Computed values

Formula & System & Method & Remark & net Ru atom uptake per ALD cycle at 100 °C [atoms/nm²] & net Ru atom uptake per ALD cycle at 200 °C [atoms/nm²] \\
\hline
RuO$_4$/NH$_3$ thermal ALD process for Ru on Ru(10-11) & doses: 10 Pa for 2 s then 100 Pa for 10 s, with 5 s purges & a mean-field microkinetic model on optB88-vdW//rev-vdW-DF2 (worse than guessing on published processes) & this model missed its lab check; no growth of Ru, with solid RuO2 favoured; that may be false, as this functional puts deposition too far uphill & 0.00 & 0.00 \\